{"compound": "orthorhombic diantimony triselenide (Sb2Se3)", "space_group": "Pnma, #62", "system": "[010] axis strained uniaxially by -0.75%", "method": "MACE-MPA-0+D3(BJ) (machine-learned potential)", "E_strained − E_unstrained [meV per atom]": 0.197, "uniaxial stress (+ tensile, − compressive) [GPa]": -0.307}
{"compound": "Ca2Si3C", "space_group": "R32", "system": "-2.4% uniaxial strain along [1-100]", "method": "PET-MAD-S 1.6 (machine-learned potential)", "E_strained − E_unstrained [meV per atom]": 2.748, "uniaxial stress (+ tensile, − compressive) [GPa]": -2.093}
{"compound": "orthorhombic ordered Mo0.25W0.75S2", "space_group": "Imm2, #44", "system": "biaxially strained by +1.6% in the (001) plane, cell otherwise fixed", "method": "MACE-MPA-0+D3(BJ) (machine-learned potential)", "E_strained − E_unstrained [meV per atom]": 5.165, "mean biaxial stress (tension positive) [GPa]": 2.781}
{"compound": "orthorhombic indium oxide bromide (InOBr)", "space_group": "Pmmn, #59", "system": "[010] axis strained uniaxially by +3%", "method": "PBE+D3(BJ)", "E_strained − E_unstrained [meV per atom]": 4.762, "uniaxial stress (+ tensile, − compressive) [GPa]": 2.369}
{"compound": "cubic CaMgFeH6", "space_group": "F-43m, #216", "system": "-1.5% (110) biaxial strain", "method": "DFT-PBEsol", "E_strained − E_unstrained [meV per atom]": 2.226, "mean biaxial stress (tension positive) [GPa]": -2.467}
{"compound": "monoclinic SnZnS2", "space_group": "Pm, #6", "system": "biaxially strained by -4.5% in the (010) plane, cell otherwise fixed", "method": "DFT (LDA)", "E_strained − E_unstrained [meV per atom]": 22.86, "mean biaxial stress (tension positive) [GPa]": -3.814}
{"compound": "hexagonal Pd6AlBBi", "space_group": "P-6, #174", "system": "[0001] axis strained uniaxially by -3.6%", "method": "PET-OMat-S (machine-learned potential)", "E_strained − E_unstrained [meV per atom]": 4.904, "uniaxial stress (+ tensile, − compressive) [GPa]": -3.046}
{"compound": "rhombohedral Bi2SSeTe", "space_group": "R3m, #160", "system": "+1% (0001) biaxial strain", "method": "PBE+D3(BJ)", "E_strained − E_unstrained [meV per atom]": 1.409, "mean biaxial stress (tension positive) [GPa]": 0.787}
{"compound": "trigonal ZrMoN2", "space_group": "P-3m1, #164", "system": "biaxially strained by +1.5% in the (0001) plane, cell otherwise fixed", "method": "DFT-PBEsol", "E_strained − E_unstrained [meV per atom]": 8.939, "mean biaxial stress (tension positive) [GPa]": 9.091}
{"compound": "GaAl4P5", "space_group": "I-4m2", "system": "-0.5% biaxial strain in the (001) plane", "method": "AM05", "E_strained − E_unstrained [meV per atom]": 0.419, "mean biaxial stress (tension positive) [GPa]": -0.660}
{"compound": "tetragonal MgPb", "space_group": "P4/mmm, #123", "system": "+1.2% (001) biaxial strain", "method": "PBE+D3(BJ)", "remark": "doubtful", "E_strained − E_unstrained [meV per atom]": 2.099}
{"compound": "monoclinic Cs4LiAgV2O8", "space_group": "Cm, #8", "system": "[100] axis strained uniaxially by -3%", "method": "MACE-MPA-0 (machine-learned potential)", "E_strained − E_unstrained [meV per atom]": 1.009, "uniaxial stress (+ tensile, − compressive) [GPa]": -0.550}
{"compound": "monoclinic ordered Ba0.5Sr0.5TiO3", "space_group": "Cm, #8", "system": "-0.8% (010) biaxial strain", "method": "rigid-ion Morse (force field)", "remark": "doubtful", "E_strained − E_unstrained [meV per atom]": 1.754, "mean biaxial stress (tension positive) [GPa]": -2.852}
{"compound": "Bi4NO4Br", "space_group": "C2/m", "system": "-1.5% uniaxial strain along [010]", "method": "DFT-PBEsol", "E_strained − E_unstrained [meV per atom]": 1.652, "uniaxial stress (+ tensile, − compressive) [GPa]": -1.858}
{"compound": "carbon (C)", "system": "2D slab, both in-plane lattice constants changed by +1.2%", "method": "SCC-DFTB+LJ (tight binding)", "E_strained − E_unstrained [meV per atom]": 12.71, "avg. in-plane σ_2D (tension > 0) [N/m]": 6.205}
{"compound": "wurtzite indium mononitride", "space_group": "P63mc, #186", "system": "[1-100] axis strained uniaxially by +1.5%", "method": "vdW-DF-cx", "E_strained − E_unstrained [meV per atom]": 1.489, "uniaxial stress (+ tensile, − compressive) [GPa]": 2.170}
{"compound": "zinc-blende GaSb", "space_group": "F-43m", "system": "+1% uniaxial strain along [001]", "method": "DFT-PBE", "E_strained − E_unstrained [meV per atom]": 0.410, "uniaxial stress (+ tensile, − compressive) [GPa]": 0.536}
{"compound": "wurtzite indium monoantimonide", "system": "+3.6% uniaxial deformation along [11-20], cell otherwise fixed", "method": "PET-OMat-S (machine-learned potential)", "E_strained − E_unstrained [meV per atom]": 8.810, "uniaxial stress (+ tensile, − compressive) [GPa]": 2.050}
{"compound": "trigonal ordered Sn0.125Si0.875", "space_group": "P3m1, #156", "system": "biaxially strained by +2% in the (0001) plane, cell otherwise fixed", "method": "DFT (r2SCAN)", "E_strained − E_unstrained [meV per atom]": 11.15, "mean biaxial stress (tension positive) [GPa]": 3.986}
{"compound": "rhombohedral silver(I) orthoborate (Ag3BO3)", "space_group": "R32, #155", "system": "[0001] axis strained uniaxially by -2.4%", "method": "DFT (LDA)", "E_strained − E_unstrained [meV per atom]": 1.606, "uniaxial stress (+ tensile, − compressive) [GPa]": -1.797}
{"compound": "YAgSTe", "space_group": "Pmm2", "system": "-1% biaxial strain in the (001) plane", "method": "DFT (LDA)", "E_strained − E_unstrained [meV per atom]": 1.578, "mean biaxial stress (tension positive) [GPa]": -1.061}
{"compound": "orthorhombic GeSc2SeTe3", "space_group": "Imm2, #44", "system": "-2.25% (100) biaxial strain", "method": "PET-OMat-S (machine-learned potential)", "E_strained − E_unstrained [meV per atom]": 8.641, "mean biaxial stress (tension positive) [GPa]": -2.442}
{"compound": "γ-TiCu", "system": "+1.6% uniaxial deformation along [100], cell otherwise fixed", "method": "SevenNet-l3i5 (machine-learned potential)", "E_strained − E_unstrained [meV per atom]": 1.894, "uniaxial stress (+ tensile, − compressive) [GPa]": 2.612}
{"compound": "tetragonal ordered Zr0.75Hf0.25O2", "space_group": "P-4m2, #115", "system": "+2% (001) biaxial strain", "method": "DFT-PBEsol", "E_strained − E_unstrained [meV per atom]": 14.81, "mean biaxial stress (tension positive) [GPa]": 10.86}